Calculated properties

compound, space group, functional, remark, energy of mixing from SrNiO3 and SrMnO3 in the Pm-3m structure [meV/atom]
Sr3Mn2NiO9, P-3m1, r²SCAN, doubtful: the cell and its end members may not have kept one structure, 1.428